Computed values

## SrGeO3 (space group P212121), (001) surface, atoms: as cut
r2SCAN meta-GGA results
ionization potential (semilocal DFT): 6.23 eV
electron affinity at the semilocal level: 1.93 eV

## LuOI (space group P4/nmm)
DD-r2SCANH with spin-orbit coupling results
excess of the smallest direct bandgap over the fundamental bandgap at the DD-r2SCANH level: 0.22 eV